First-principles data

1. hexagonal gadolinium sesquioxide (P-3m1, #164): r²SCAN elastic constant (C11) 248 GPa, elastic constant (C12) 143 GPa, elastic constant (C13) 98.6 GPa, elastic constant (C33) 171 GPa, elastic constant (C44) 79.8 GPa, elastic constant (C14) 45.0 GPa
2. Y4Fe3B6 (C2/m): r²SCAN elastic constant (C11) 283 GPa, elastic constant (C12) 37.7 GPa, elastic constant (C13) 39.5 GPa, elastic constant (C22) 283 GPa, elastic constant (C23) 23.1 GPa, elastic constant (C33) 184 GPa
3. BaMgAu2Zn2 (P-3m1, #164): r²SCAN elastic constant (C11) 115 GPa, elastic constant (C12) 56.4 GPa, elastic constant (C13) 34.7 GPa, elastic constant (C33) 85.9 GPa, elastic constant (C44) 15.2 GPa, elastic constant (C14) 0.9 GPa
4. La2RhGe (Amm2, #38): r²SCAN elastic constant (C11) 89.4 GPa, elastic constant (C12) 48.1 GPa, elastic constant (C13) 53.7 GPa, elastic constant (C22) 102 GPa, elastic constant (C23) 70.4 GPa, elastic constant (C33) 71.7 GPa
5. SrAlO(BO3) (Pccn): r²SCAN elastic constant (C11) 141 GPa, elastic constant (C12) 69.5 GPa, elastic constant (C13) 44.3 GPa, elastic constant (C22) 84.9 GPa, elastic constant (C23) 19.2 GPa, elastic constant (C33) 148 GPa
6. Y3Co2Ga4 (C2/m, #12): r²SCAN elastic constant (C11) 129 GPa, elastic constant (C12) 63.8 GPa, elastic constant (C13) 40.4 GPa, elastic constant (C22) 168 GPa, elastic constant (C23) 38.3 GPa, elastic constant (C33) 168 GPa
7. Ba4SrF10 (I4/m, #87): r²SCAN elastic constant (C11) 99.0 GPa, elastic constant (C12) 44.8 GPa, elastic constant (C13) 45.5 GPa, elastic constant (C33) 99.3 GPa, elastic constant (C44) 26.8 GPa, elastic constant (C66) 26.8 GPa
8. TiNi12Ge3 (P4/mmm, #123): r²SCAN elastic constant (C11) 300 GPa, elastic constant (C12) 170 GPa, elastic constant (C13) 174 GPa, elastic constant (C33) 295 GPa, elastic constant (C44) 126 GPa, elastic constant (C66) 124 GPa
9. BaCuInS3 (Cmcm): r²SCAN elastic constant (C44) 16.5 GPa, elastic constant (C55) 23.0 GPa, elastic constant (C66) 30.6 GPa
10. ScPtZnAl (F-43m, #216): r²SCAN elastic constant (C11) 157 GPa, elastic constant (C12) 123 GPa, elastic constant (C44) 66.6 GPa
11. Fe2Co (Cmcm): r²SCAN elastic constant (C11) 296 GPa, elastic constant (C12) 138 GPa, elastic constant (C13) 154 GPa, elastic constant (C22) 336 GPa, elastic constant (C23) 76.8 GPa, elastic constant (C33) 377 GPa
12. Hg3Te2S (Imm2, #44): r2SCAN+rVV10 elastic constant (C44) 20.1 GPa, elastic constant (C55) 18.0 GPa, elastic constant (C66) 7.4 GPa
13. MnO2 (I4/m): r2SCAN+U elastic constant (C11) 166 GPa, elastic constant (C12) 135 GPa, elastic constant (C13) 75.2 GPa, elastic constant (C33) 385 GPa, elastic constant (C44) 94.9 GPa, elastic constant (C66) 44.7 GPa
14. La4MgRu (F-43m, #216): r²SCAN elastic constant (C11) 63.5 GPa, elastic constant (C12) 35.2 GPa, elastic constant (C44) 16.2 GPa
15. C14H18Cl2HgN2 (P-4b2, #117): r2SCAN+rVV10 elastic constant (C11) 20.6 GPa, elastic constant (C12) 13.7 GPa, elastic constant (C13) 8.9 GPa, elastic constant (C33) 19.0 GPa, elastic constant (C44) 2.8 GPa, elastic constant (C66) 8.8 GPa
16. SrScSb (I4/mmm, #139): r2SCAN+rVV10 elastic constant (C11) 86.0 GPa, elastic constant (C12) 35.0 GPa, elastic constant (C13) 26.6 GPa, elastic constant (C33) 87.7 GPa, elastic constant (C44) 26.0 GPa, elastic constant (C66) 46.9 GPa
17. La8IrIn2 (C2/m, #12): r²SCAN elastic constant (C46) 2.4 GPa
18. HfGeS4 (Cmc2_1, #36): r2SCAN+rVV10 elastic constant (C44) 16.1 GPa, elastic constant (C55) 32.9 GPa, elastic constant (C66) 17.8 GPa
19. In4Bi (C2/m, #12): r2SCAN+rVV10 elastic constant (C46) -13.8 GPa
20. NiAs-type IrSn (P6_3/mmc, #194): r²SCAN elastic constant (C11) 215 GPa, elastic constant (C12) 148 GPa, elastic constant (C13) 132 GPa, elastic constant (C33) 315 GPa, elastic constant (C44) 106 GPa
21. Sn3Sb2Se6 (P-3, #147): r2SCAN+rVV10 elastic constant (C11) 46.1 GPa, elastic constant (C12) 28.0 GPa, elastic constant (C13) 24.7 GPa, elastic constant (C33) 53.8 GPa, elastic constant (C44) 19.1 GPa, elastic constant (C14) 6.2 GPa
22. Mo2Fe3Ge (R-3m, #166): r²SCAN elastic constant (C11) 372 GPa, elastic constant (C12) 143 GPa, elastic constant (C13) 116 GPa, elastic constant (C33) 362 GPa, elastic constant (C44) 101 GPa, elastic constant (C14) -0.4 GPa
23. CaTiSeO6 (P-31c): r²SCAN elastic constant (C11) 272 GPa, elastic constant (C12) 131 GPa, elastic constant (C13) 60.2 GPa, elastic constant (C33) 132 GPa, elastic constant (C44) 49.2 GPa, elastic constant (C15) 19.3 GPa
24. Ca2Pd5Zn5 (Pmmm, #47): r²SCAN elastic constant (C11) 206 GPa, elastic constant (C12) 77.3 GPa, elastic constant (C13) 85.1 GPa, elastic constant (C22) 144 GPa, elastic constant (C23) 63.3 GPa, elastic constant (C33) 141 GPa